{"formula": "AlAu2BaGa (1 0 0)", "sg": "P4/nmm", "case": "film thickness 4.6 Å", "xc": "r2SCAN+SOC", "remark": "doubtful: it includes the strain energy of another functional's geometry", "surface energy σ [J/m2]": 0.75}
{"formula": "Rh2Ta (0 0 1)", "sg": "I4_1/amd", "case": "film thickness 17.9 Å", "xc": "HSE06", "remark": "doubtful: it includes the strain energy of another functional's geometry", "surface energy σ [J/m2]": 2.82}
{"formula": "Ni3PdPt2 (11-20)", "sg": "P3m1", "case": "film thickness 5.3 Å", "xc": "PET-OMat-S (machine-learned potential)", "surface energy σ [J/m2]": 2.04}
{"formula": "In2PdSc (0 0 1)", "sg": "Cmcm", "case": "film thickness 14.5 Å", "xc": "LDA", "remark": "doubtful: it includes the strain energy of another functional's geometry", "surface energy σ [J/m2]": 1.56}
{"formula": "SSe5Sn5 (1 0 0)", "sg": "C2/m", "case": "film thickness 6.1 Å", "xc": "r2SCAN+SOC", "remark": "doubtful: it includes the strain energy of another functional's geometry", "surface energy σ [J/m2]": 0.57}
{"formula": "Co3Ru (11-20)", "sg": "P-6m2", "case": "film thickness 3.8 Å", "xc": "r2SCAN", "remark": "doubtful: it includes the strain energy of another functional's geometry", "surface energy σ [J/m2]": 2.55}
{"formula": "GdFeO3-type O3VY (1 0 0)", "case": "film thickness 8.4 Å", "xc": "HSE06", "surface energy σ [J/m2]": 1.40}
{"formula": "Ta2VSi2", "sg": "P4/mbm", "case": "(100) surface, 9.7 Å film", "xc": "N12", "surface energy σ [J/m2]": 3.14}
{"formula": "SrAg2Al2", "sg": "I4/mmm", "case": "(100) surface, 4.3 Å film", "xc": "MACE-MPA-0 (machine-learned potential)", "surface energy σ [J/m2]": 0.77}
{"formula": "La3P2S (11-20)", "sg": "P-3m1", "case": "film thickness 8.4 Å", "xc": "r2SCAN", "surface energy σ [J/m2]": 1.25}
{"formula": "BaCo4P4Y (1 0 1)", "sg": "P4/mmm", "case": "film thickness 14.1 Å", "xc": "HISS", "remark": "doubtful: it includes the strain energy of another functional's geometry", "surface energy σ [J/m2]": 1.17}
{"formula": "Co3Al4", "sg": "R-3m", "case": "(0001) surface, 6.4 Å film", "xc": "r2SCAN", "surface energy σ [J/m2]": 1.86}
{"formula": "AuInSb (11-20)", "sg": "P3m1", "case": "film thickness 10.1 Å", "xc": "LDA", "remark": "doubtful: it includes the strain energy of another functional's geometry", "surface energy σ [J/m2]": 0.87}
{"formula": "AgCu2Zn3 (1 1 0)", "sg": "P4/mmm", "case": "film thickness 4.0 Å", "xc": "N12", "remark": "doubtful: it includes the strain energy of another functional's geometry", "surface energy σ [J/m2]": 1.17}
{"formula": "FeLaSi2 (1 0 0)", "sg": "Cmcm", "case": "film thickness 8.2 Å", "xc": "BEEF-vdW", "remark": "doubtful: it includes the strain energy of another functional's geometry", "surface energy σ [J/m2]": 1.63}
{"formula": "Ag2GeTe3", "sg": "Cmc21", "case": "(110) surface, 6.6 Å film", "xc": "r2SCAN", "surface energy σ [J/m2]": 0.21}
{"formula": "MgRhSi2 (0 1 0)", "sg": "Cmcm", "case": "film thickness 17.9 Å", "xc": "PBEsol", "surface energy σ [J/m2]": 1.28}
{"formula": "STeW (0 0 1)", "sg": "F-43m", "case": "film thickness 10.2 Å", "xc": "PBEsol", "surface energy σ [J/m2]": 0.57}
{"formula": "Cu5NiRu2 (11-20)", "sg": "P3m1", "case": "film thickness 3.9 Å", "xc": "PBEsol", "surface energy σ [J/m2]": 2.32}
{"formula": "FeNi4Pt4 (1 0 0)", "sg": "I4/mmm", "case": "film thickness 7.8 Å", "xc": "r2SCAN", "surface energy σ [J/m2]": 2.38}
{"formula": "TiPt2Zn2", "sg": "C2/m", "case": "(001) surface, 13.3 Å film", "xc": "vdW-DF-C09", "remark": "doubtful: it includes the strain energy of another functional's geometry", "surface energy σ [J/m2]": 2.02}
{"formula": "MnB4 (manganese tetraboride)", "sg": "Pnnm", "case": "(0 1 0) surface, film thickness 16.0 Å", "xc": "r2SCAN", "remark": "doubtful", "surface energy σ [J/m2]": 3.98}
{"formula": "Y4SeS2", "sg": "R-3m", "case": "(10-11) surface, 13.3 Å film", "xc": "BEEF-vdW", "remark": "doubtful: it includes the strain energy of another functional's geometry", "surface energy σ [J/m2]": 1.07}
{"formula": "Co2Pt2Ni5", "sg": "C2/m", "case": "(001) surface, 10.8 Å film", "xc": "PET-OMat-S (machine-learned potential)", "surface energy σ [J/m2]": 2.19}
{"formula": "Bi2HgSn2 (0 0 1)", "sg": "P-1", "case": "film thickness 17.2 Å", "xc": "r2SCAN", "surface energy σ [J/m2]": 0.42}
{"formula": "InScZr4 (0 1 0)", "sg": "Cmmm", "case": "film thickness 21.2 Å", "xc": "WC", "remark": "doubtful: it includes the strain energy of another functional's geometry", "surface energy σ [J/m2]": 1.99}
{"formula": "As2Co2La (1 0 1)", "sg": "I4/mmm", "case": "film thickness 3.7 Å", "xc": "WC", "remark": "doubtful: it includes the strain energy of another functional's geometry", "surface energy σ [J/m2]": 1.29}
{"formula": "NbGeAs", "sg": "P4/nmm", "case": "(100) surface, 7.1 Å film", "xc": "HSE06", "remark": "doubtful: it includes the strain energy of another functional's geometry", "surface energy σ [J/m2]": 1.73}
{"formula": "InIr2W (1 1 0)", "sg": "P4/mmm", "case": "film thickness 12.1 Å", "xc": "PBEsol", "surface energy σ [J/m2]": 2.37}
{"formula": "AgAu (10-11)", "sg": "P-3m1", "case": "film thickness 9.6 Å", "xc": "r2SCAN+rVV10+SOC", "remark": "doubtful: it includes the strain energy of another functional's geometry", "surface energy σ [J/m2]": 1.33}
{"formula": "C2SiTa (0 1 0)", "sg": "Cm", "case": "film thickness 6.5 Å", "xc": "PET-OMat-S (machine-learned potential)", "surface energy σ [J/m2]": 1.69}
{"formula": "Al5PRu6 (0 0 1)", "sg": "Immm", "case": "film thickness 6.3 Å", "xc": "r2SCAN+D3(BJ)-ATM", "remark": "doubtful: it includes the strain energy of another functional's geometry", "surface energy σ [J/m2]": 2.66}